First-principles data

Compound & Functional & Remark & Result \\
\hline
one Y adatom on a bare (001)-oriented surface of the tetragonal W2N polymorph with the β-Mo2N crystal structure & transition-state theory on RPBE with rev-vdW-DF2's prefactor & the same calculation in r2SCAN+rVV10 missed its lab check on barriers; the surface is metastable, as it has a lower form & hop frequency per pathway in the easiest direction at 25 °C 1.6 s⁻¹; hop frequency per pathway in the easiest direction at 100 °C 410 s⁻¹; hop frequency per pathway in the easiest direction at 250 °C 240000 s⁻¹; hop frequency per pathway in the easiest direction at 400 °C 8.1e+06 s⁻¹ \\
a single Al adatom on Au(111) under 1.5% of biaxial tension & transition-state theory on r2SCAN+rVV10 & not checked against measurements; the adatom is metastable, as it's lower once it enters or rearranges the surface & hop frequency per pathway in the easiest direction at 25 °C 1.5e+11 s⁻¹ \\
single B adatom on bare CoSi2(111), ending in a Si-Co-Si trilayer & transition-state theory on rev-vdW-DF2 with r2SCAN+rVV10's prefactor & the same calculation in r2SCAN+rVV10 missed its lab check on barriers; it lies within the top layers, so is no ordinary adatom & hop frequency per pathway in the easiest direction at 25 °C 2.9e-06 s⁻¹; hop frequency per pathway in the easiest direction at 100 °C 0.014 s⁻¹; hop frequency per pathway in the easiest direction at 250 °C 220 s⁻¹; hop frequency per pathway in the easiest direction at 400 °C 48000 s⁻¹ \\
adsorbed Al monomer on Ru(0001) stretched biaxially by 3% & transition-state theory on RPBE with r2SCAN+rVV10's prefactor & not checked against measurements & hop frequency per pathway in the easiest direction at 25 °C 1.1e+09 s⁻¹; hop frequency per pathway in the easiest direction at 100 °C 5.7e+09 s⁻¹; hop frequency per pathway in the easiest direction at 250 °C 3.7e+10 s⁻¹; hop frequency per pathway in the easiest direction at 400 °C 1.1e+11 s⁻¹ \\
Y adatom on Ir(100) & transition-state theory on RPBE with r2SCAN+rVV10's prefactor & the same calculation in r2SCAN+rVV10 missed its lab check on barriers & hop frequency per pathway in the easiest direction at 25 °C 16 s⁻¹; hop frequency per pathway in the easiest direction at 100 °C 2800 s⁻¹; hop frequency per pathway in the easiest direction at 250 °C 1e+06 s⁻¹; hop frequency per pathway in the easiest direction at 400 °C 2.6e+07 s⁻¹ \\
isolated Zn adatom on single-layer hexagonal BN & transition-state theory on HSE06//r2SCAN+rVV10 & the same calculation in r2SCAN+rVV10 missed its lab check on barriers; a barrier under about 0.01 eV isn't resolved; the prefactor is assumed, and may be tenfold off; only a scale, as the barrier is under 3 kT & hop frequency per pathway in the easiest direction at 25 °C 5.5e+12 s⁻¹; hop frequency per pathway in the easiest direction at 100 °C 7.1e+12 s⁻¹; hop frequency per pathway in the easiest direction at 250 °C 1e+13 s⁻¹; hop frequency per pathway in the easiest direction at 400 °C 1.3e+13 s⁻¹ \\
a single B adatom on Rh(111) & transition-state theory on RPBE with PBEsol's prefactor & the same calculation in r2SCAN+rVV10 missed its lab check on barriers & hop frequency per pathway in the easiest direction at 25 °C 86000 s⁻¹; hop frequency per pathway in the easiest direction at 100 °C 3.6e+06 s⁻¹; hop frequency per pathway in the easiest direction at 250 °C 2.5e+08 s⁻¹; hop frequency per pathway in the easiest direction at 400 °C 2.7e+09 s⁻¹ \\
single adatom of Pb on a one-layer-thick WS2 sheet & transition-state theory on PBEsol with r2SCAN+rVV10's prefactor & the same calculation in r2SCAN+rVV10 missed its lab check on barriers & hop frequency per pathway in the easiest direction at 25 °C 2.3e+08 s⁻¹; hop frequency per pathway in the easiest direction at 100 °C 1.1e+09 s⁻¹; hop frequency per pathway in the easiest direction at 250 °C 6.4e+09 s⁻¹; hop frequency per pathway in the easiest direction at 400 °C 1.7e+10 s⁻¹ \\
Ir adatom on Re(0001) & transition-state theory on PBEsol with r2SCAN+rVV10's prefactor & the same calculation in r2SCAN+rVV10 missed its lab check on barriers & hop frequency per pathway in the easiest direction at 25 °C 1.7 s⁻¹; hop frequency per pathway in the easiest direction at 100 °C 490 s⁻¹; hop frequency per pathway in the easiest direction at 250 °C 310000 s⁻¹; hop frequency per pathway in the easiest direction at 400 °C 1.1e+07 s⁻¹ \\
single tin adatom on a bare GaN(10-10) surface & transition-state theory on rev-vdW-DF2 with r2SCAN+rVV10's prefactor & the same calculation in r2SCAN+rVV10 missed its lab check on barriers; assumes that the spin changes freely along the path & hop frequency per pathway in the easiest direction at 25 °C 870000 s⁻¹; hop frequency per pathway in the easiest direction at 100 °C 1.7e+07 s⁻¹; hop frequency per pathway in the easiest direction at 250 °C 5e+08 s⁻¹; hop frequency per pathway in the easiest direction at 400 °C 3.3e+09 s⁻¹ \\
Rh adatom on Hf(0001) & transition-state theory on r2SCAN+rVV10 with PBEsol's prefactor & this method missed its lab check on barriers; the slab's magnetism may be an artefact & hop frequency per pathway in the easiest direction at 25 °C 2.3e+07 s⁻¹; hop frequency per pathway in the easiest direction at 100 °C 2.4e+08 s⁻¹; hop frequency per pathway in the easiest direction at 250 °C 3.6e+09 s⁻¹; hop frequency per pathway in the easiest direction at 400 °C 1.6e+10 s⁻¹ \\
adsorbed Mn monomer on Cu(111) stretched biaxially by 3% & transition-state theory on r2SCAN+rVV10 & not checked against measurements; only a scale, as the barrier is under 3 kT & hop frequency per pathway in the easiest direction at 25 °C 5e+11 s⁻¹; hop frequency per pathway in the easiest direction at 100 °C 6.3e+11 s⁻¹; hop frequency per pathway in the easiest direction at 250 °C 8.3e+11 s⁻¹; hop frequency per pathway in the easiest direction at 400 °C 9.6e+11 s⁻¹ \\